r²SCAN gives the 3C polytype of SiC (F-43m) with zinc substituting for 6.25% of the carbon at a dopant density of 3.0×10²¹ cm⁻³ (periodic array of neutral dopants, at the undoped r2SCAN lattice, no spin-orbit coupling) (remark: not checked against measurements; the valence band edge is ill-defined) a theoretical band center of the majority-spin Zn p states within the gap relative to E_VBM of 1.09 eV, a theoretical bottom of the majority-spin Zn p level in the gap above the valence band edge of 0.72 eV, a theoretical upper band edge of the in-gap Zn p level (majority spin) above the VB edge of 1.54 eV, an in-gap Zn p-level filling (majority spin) of 100 % and a share on Zn of the majority-spin Zn p level in the gap of 29 %.